When monoclinic K2TlGaSe6 (potassium thallium gallium selenide) (Cm) is calculated with PET-OMAD-S (machine-learned potential) (remark: doubtful: the cell and its end members may not have kept one structure), the mixing enthalpy with respect to Cmc21 KTlSe3 and Cmc21 KGaSe3 is 55.78 meV per atom.